Ni1 Re3 (space group P63/mmc, No. 194), (0001)-oriented surface, d_slab = 4.4 Å / DFT-PBE / mean NN distance 2.541 angstrom / height difference between the highest and lowest nuclei in the film 2.092 angstrom / minimum distance between any two atoms 2.524 angstrom
Al1 As1 In2 P2 (space group Imm2, No. 44), (0 1 0)-oriented surface, d_slab = 12.4 Å / DFT-PBE / mean NN distance 2.459 angstrom / height difference between the highest and lowest nuclei in the film 10.59 angstrom / minimum distance between any two atoms 2.375 angstrom